## SmMo6Se8 [R-3]
r2SCAN meta-GGA results
imaginary part of the interband dielectric function at 0.5 eV: 7.9
imaginary part of the interband dielectric function at 0.75 eV: 4.0
imaginary part of the interband dielectric function at 1 eV: 2.4
imaginary part of the interband dielectric function at 1.25 eV: 3.8
imaginary part of the interband dielectric function at 1.5 eV: 4.7
imaginary part of the interband dielectric function at 2 eV: 12

## intermetallic ZrRuIr<sub>2</sub> [No. 123]
r2SCAN meta-GGA results
imaginary part of the interband dielectric function at 3 eV: 19
imaginary part of the interband dielectric function at 5 eV: 13

## intermetallic SrCaPdAl [No. 160]
r2SCAN+rVV10 results
imaginary part of the interband dielectric function at 3 eV: 2.2
imaginary part of the interband dielectric function at 5 eV: 2.9

## SrZrRh2 [P4/mmm]
r2SCAN meta-GGA results
imaginary part of the interband dielectric function at 3 eV: 11
imaginary part of the interband dielectric function at 5 eV: 9.8

## intermetallic Ag<sub>5</sub>AuZn<sub>2</sub> [No. 55]
r2SCAN meta-GGA results
imaginary part of the interband dielectric function at 3 eV: 4.6
imaginary part of the interband dielectric function at 5 eV: 3.9

## intermetallic In<sub>5</sub>Sn<sub>2</sub>Bi [No. 55]
r2SCAN meta-GGA results
imaginary part of the interband dielectric function at 3 eV: 11
imaginary part of the interband dielectric function at 5 eV: 2.5

## titanium iridium aluminum nitride (Ti<sub>3</sub>IrAl<sub>2</sub>N) [No. 227]
r2SCAN meta-GGA results
imaginary part of the interband dielectric function at 3 eV: 12
imaginary part of the interband dielectric function at 5 eV: 9.8

## niobium nickel germanide (Nb<sub>2</sub>Ni<sub>3</sub>Ge) [No. 194]
r2SCAN meta-GGA results
imaginary part of the interband dielectric function at 0.5 eV: 63
imaginary part of the interband dielectric function at 0.75 eV: 51
imaginary part of the interband dielectric function at 1 eV: 53
imaginary part of the interband dielectric function at 1.25 eV: 47
imaginary part of the interband dielectric function at 1.5 eV: 36
imaginary part of the interband dielectric function at 2 eV: 24

## MgRhCuIn [F-43m]
r2SCAN meta-GGA results
imaginary part of the interband dielectric function at 0.5 eV: 53
imaginary part of the interband dielectric function at 0.75 eV: 18
imaginary part of the interband dielectric function at 1 eV: 6.6
imaginary part of the interband dielectric function at 1.25 eV: 3.6
imaginary part of the interband dielectric function at 1.5 eV: 4.8
imaginary part of the interband dielectric function at 2 eV: 7.7

## sodium palladium phosphide (NaPd<sub>4</sub>P<sub>2</sub>) [No. 65]
r2SCAN meta-GGA results
imaginary part of the interband dielectric function at 3 eV: 9.6
imaginary part of the interband dielectric function at 5 eV: 3.6

## intermetallic Ba<sub>4</sub>Rh<sub>2</sub>AgZn [No. 187]
r2SCAN+rVV10 results
imaginary part of the interband dielectric function at 0.5 eV: 47
imaginary part of the interband dielectric function at 0.75 eV: 33
imaginary part of the interband dielectric function at 1 eV: 21
imaginary part of the interband dielectric function at 1.25 eV: 12
imaginary part of the interband dielectric function at 1.5 eV: 10
imaginary part of the interband dielectric function at 2 eV: 13

## La3Ni2Sn7 [Cmmm]
r2SCAN meta-GGA results
imaginary part of the interband dielectric function at 0.5 eV: 91
imaginary part of the interband dielectric function at 0.75 eV: 56
imaginary part of the interband dielectric function at 1 eV: 40
imaginary part of the interband dielectric function at 1.25 eV: 34
imaginary part of the interband dielectric function at 1.5 eV: 25
imaginary part of the interband dielectric function at 2 eV: 20

## intermetallic Ba<sub>3</sub>Pt<sub>8</sub>Zn [No. 160]
r2SCAN meta-GGA results
imaginary part of the interband dielectric function at 0.5 eV: 40
imaginary part of the interband dielectric function at 0.75 eV: 30
imaginary part of the interband dielectric function at 1 eV: 20
imaginary part of the interband dielectric function at 1.25 eV: 16
imaginary part of the interband dielectric function at 1.5 eV: 21
imaginary part of the interband dielectric function at 2 eV: 25

## CoNiAs4 [P2/m]
r2SCAN meta-GGA results
imaginary part of the interband dielectric function at 3 eV: 23
imaginary part of the interband dielectric function at 5 eV: 10

## intermetallic Mg<sub>3</sub>Ni<sub>2</sub>In<sub>4</sub> [No. 12]
r2SCAN meta-GGA results
imaginary part of the interband dielectric function at 0.5 eV: 94
imaginary part of the interband dielectric function at 0.75 eV: 55
imaginary part of the interband dielectric function at 1 eV: 42
imaginary part of the interband dielectric function at 1.25 eV: 34
imaginary part of the interband dielectric function at 1.5 eV: 32
imaginary part of the interband dielectric function at 2 eV: 23

## intermetallic KBaPb<sub>4</sub> [No. 216]
r2SCAN meta-GGA results
imaginary part of the interband dielectric function at 0.5 eV: 63
imaginary part of the interband dielectric function at 0.75 eV: 28
imaginary part of the interband dielectric function at 1 eV: 14
imaginary part of the interband dielectric function at 1.25 eV: 8.7
imaginary part of the interband dielectric function at 1.5 eV: 6.0
imaginary part of the interband dielectric function at 2 eV: 4.8